Calculations on nitrogen diffusing along a symmetric Σ3 (112)[1-10] tilt grain boundary in BCC molybdenum with DFT (PBEsol) (remark: the same calculation in r2SCAN missed its lab check) yield a segregation energy from its most stable site in bulk Mo (negative if bound) of -1.44 eV.